DFT results

compound, symmetry, case, expt., theory, remark, result
Hf2SSe2Te, "Cm, monoclinic", -, -, PBE+D3(BJ), -, mean atomic volume 25.1 Å³/atom
BN, "I-4m2, tetragonal", "sulfur on the nitrogen site, -2% biaxial strain in the (001) plane, 1/16 doping", "undoped BN (hexagonal, P63/mmc): band gap = 6.4 eV (approximate)", GFN1-xTB (tight binding), -, calculated width of the largest electronic gap close to EF 7.085 eV; calculated gap between the highest occupied and lowest unoccupied levels 0.000 eV
SnSiS2Se2, "Pm, monoclinic", "neutral sulfur vacancy (next to 2 Si and 1 Sn), 24-atom supercell, elemental reference states", -, SevenNet-l3i5+D3(BJ) (machine-learned potential), -, formation energy 0.97 eV
As2Se3, C2/m, "sheet, 4 layers", -, HSE03, "doubtful: the step to a band edge, which was taken from another method's bands, may not hold here", IP 5.37 eV
trigonal Se, -, "substitutional arsenic, 1 out of 27", -, PET-OMat-S+D3(BJ) (machine-learned potential), -, energy of substitution 0.31 eV
Ti2N2ClBr, Pmm2, "sheet, 1 layer", -, PBE+D3(BJ), -, mean NN distance 2.175 angstrom; thickness excluding van der Waals radii 5.353 angstrom; unit-cell parameter a 3.299 angstrom; b-axis lattice constant 3.924 angstrom
AlTaO4 (001) surface, "C2/m, monoclinic", 12.4 Å thick film, -, PBE, -, surface energy 0.73 J/m2
In3GaSeS3, -, sheet, -, HSE06, doubtful, electron affinity χ 4.00 eV
PbSnS2 (100) surface, "C2/m, monoclinic", 8.2 Å thick film, -, HSE06, -, calculated lowest direct band-gap energy E_dir 1.568 eV
BaCd2Sb2 (10-11) surface, "P-3m1, trigonal", 11.2 Å thick film, -, PBEsol, -, IP 3.89 eV
NiCu5 (010) surface, "Cmmm, orthorhombic", 10.6 Å thick film, -, EAM (force field), -, surface energy 1.50 J/m2
K3P (10-11) surface, "P63/mmc, hexagonal", 8.9 Å thick film, -, PBEsol, doubtful: it includes the strain energy of another functional's geometry, surface energy 0.29 J/m2
Cd2Hg2TeSe3, P3m1, -, -, Stillinger-Weber (force field), -, mean atomic volume 29.3 Å³/atom
NiCu (100) surface, "C2/m, monoclinic", 8.1 Å thick film, -, PBEsol, -, D(E) averaged from about 0.2 eV below to about 0.2 eV above EF 1.169 states/eV per atom; spin polarization near EF -58.55 %; maximum atom-resolved spin moment 0.363 μB
NbS2, -, "neutral niobium-on-sulfur antisite in a sheet, supercell of 36 atoms", -, PBEsol, doubtful, work function 5.22 eV
NaC (110) surface, "I41/acd, tetragonal", 9.6 Å thick film, -, PBE, -, surface energy 0.42 J/m2